First-principles data

Formula  Symmetry  System  Theory  Remark  Result
Na4NiTeO6  P-1  -  GGA-PBEsol  -  largest atomic spin magnetic moment 1.544 μB
chalcopyrite zinc tin arsenide  I-42d, No. 122  substitutional Ta impurity at the Zn site, 10% Ta  r²SCAN  -  lattice constant a 5.893 Å; lattice parameter c 11.79 Å; mean dopant-site bond length (CN = 4) 2.492 Å; relative change in volume per atom 1.192 %
monoclinic Ba2CaPt7B2  C2/m, No. 12  neutral interstitial Pt, 36-atom cell, from the pure elements  r²SCAN+SOC  doubtful: it includes the strain energy of another functional's geometry  ΔEf 3.85 eV
orthorhombic RhAsS  Pca2_1, No. 29  substitutional Ru impurity at the Rh site, 1 in 8  r²SCAN  -  energy of substitution 1.21 eV
hexagonal Hf3Rh2NiGa3  P-62m, No. 189  (10-10) face, 18.4 Å film  GGA-PBEsol  -  work function Φ 4.11 eV
monoclinic Cd3SbBr3  Pm, No. 6  substitutional Hg impurity at the Cd site (site 1 of 3), 1 in 12  r²SCAN+D3(BJ)-ATM  -  energy of substitution 0.59 eV
tetragonal InGa3N4  I-42m, No. 121  (100) face, 11.6 Å film  GGA-PBEsol  -  EA 4.12 eV
triclinic TiSnPt2Se8  P-1, No. 2  substitutional Sb impurity at the Se site (site 4 of 4), 1 in 16  r²SCAN  -  mean density of states in a window of roughly ±0.4 eV centred on EF 0.253 states/eV per atom
orthorhombic Ga5AlN6  C222, No. 21  neutral Ga vacancy (site 2 of 3), 24-atom cell  r²SCAN  doubtful: the cell isn't fully relaxed  total spin magnetic moment of the cell 3 μB; largest atomic spin magnetic moment 0.602 μB
tin disulfide  -  two-dimensional crystal  r²SCAN  -  EA 5.15 eV
tetragonal CaTeMoO6  P-42_1m, No. 113  -  r²SCAN+rVV10  -  energy at which optical absorption first reaches 10 per micrometre 3.524 eV; 589 nm reflectivity 15.47 %; n at 589 nm 2.297; k (589 nm) 0.000; n at 193 nm 2.194; k (193 nm) 1.014
orthorhombic Pb5Se3Te2  Immm, No. 71  (010) face, 12.5 Å film  HSE06  -  VBM depth below vacuum 4.65 eV
hexagonal Ru3Ni  P-6m2, No. 187  (11-20) face, 5.3 Å film  EV93  -  total magnetic moment per atom 0.30 Bohr magnetons per atom
CsCdBiBr6  P312  (11-20) surface, 10.9 Å film  r²SCAN+D3(BJ)-ATM+SOC  doubtful: it includes the strain energy of another functional's geometry  specific surface energy 0.20 J/m^2
monoclinic Cd3ZnS3Se  Cm, No. 8  substitutional Cu impurity at the Zn site, 1 in 4  BEEF-vdW  doubtful: the moment doesn't fit the electron count, so bands are partly filled on this k-mesh  total spin magnetic moment of the cell 0.571 μB; largest atomic spin magnetic moment 0.184 μB
monoclinic Ga5PAs2Sb2  Cm, No. 8  -  r²SCAN  -  me* 0.05 m₀
monoclinic BaY2S3  C2/m, No. 12  -  r²SCAN  -  mean density of states in a window of roughly ±0.4 eV centred on EF 0.374 states/eV per atom
monoclinic Sc3SiTe2  C2/m, No. 12  (010) face, 12.0 Å film  LDA  doubtful: it includes the strain energy of another functional's geometry  specific surface energy 1.58 J/m^2
rhombohedral BaSrSbI  R3m, No. 160  -  HSE06  -  lattice constant a 4.965 Å; lattice parameter c 24.31 Å
orthorhombic Ta2NbMoS8  Pmm2, No. 25  neutral S vacancy (next to 2 Nb and 1 Ta), 24-atom cell, from the pure elements  LDA  doubtful: it includes the strain energy of another functional's geometry  ΔEf 2.96 eV
orthorhombic BaGa2Al4  Cmmm, No. 65  -  MACE-MPA-0 (machine-learned potential)  -  lowest ω_opt(Γ) (< 0 if imaginary) -41.45 cm^-1
tetragonal Ta2Co  I4/mcm, No. 140  substitutional Cd impurity at the Co site, 1 in 8  r²SCAN  -  energy of substitution 2.68 eV
TiPSe  -  (001) film, about 12 Å thick (on the ordered crystal's own axes)  r²SCAN  -  work function Φ 5.29 eV
rhombohedral Ti8SiC3  R-3m, No. 166  -  r²SCAN+SOC  -  mean density of states in a window of roughly ±0.4 eV centred on EF 0.654 states/eV per atom